Calculated properties

BaBr₃Cs [Pnma, No. 62]; PET-OMat-S (machine-learned potential); G_Hill: 6.39 GPa; modulus of elasticity (Hill average): 16.60 GPa; isotropic Poisson ratio (VRH): 0.299; longitudinal wave velocity of the polycrystalline aggregate: 2.393 km/s; polycrystalline transverse sound velocity: 1.281 km/s; elastic Debye temperature θD: 121.1 K
C₂Sn₂Ta₃Ti [P3m1, No. 156]; PBEsol; G_Hill: 62.71 GPa; modulus of elasticity (Hill average): 163.1 GPa; second-order elastic constant C11: 212.8 GPa; second-order elastic constant C12: 47.77 GPa; second-order elastic constant C13: 166.2 GPa; second-order elastic constant C33: 266.9 GPa
B₄ScTi [P6/mmm, No. 191], m/n superlattice, m = 1, n = 1; PET-OMAD-S (machine-learned potential); G_Hill: 210.9 GPa; modulus of elasticity (Hill average): 469.3 GPa; second-order elastic constant C11: 541.7 GPa; second-order elastic constant C12: 39.71 GPa; second-order elastic constant C13: 77.70 GPa; second-order elastic constant C33: 363.1 GPa
AsMg₂PS₆ [R3, No. 146]; MACE-MPA-0+D3(BJ) (machine-learned potential); G_Hill: 18.04 GPa; modulus of elasticity (Hill average): 45.31 GPa; second-order elastic constant C11: 105.6 GPa; second-order elastic constant C12: 30.46 GPa; second-order elastic constant C13: 6.99 GPa; second-order elastic constant C33: 32.21 GPa